When the second transition state for hydrolysis of the Ge–Si bond in the SiGe cluster model GeH2(SiH3)-SiH3 in water (6 further explicit waters, in pure water, direct path with no adduct; at this point: 2 H transfers) is calculated with ωB97M-V/SMD//B3LYP-D4, the intrinsic atomic orbital charge on the central Ge is 0.63 e and the intrinsic atomic orbital charge on the leaving Si is -0.17 e.